r²SCAN gives Fe3C-type Pd$_{3}$Si a calculated energy band gap of 0.00 eV.
HSE06 predicts that Er2PtS (Cmcm) (remark: 4f levels left out) has a calculated energy band gap of 0.00 eV.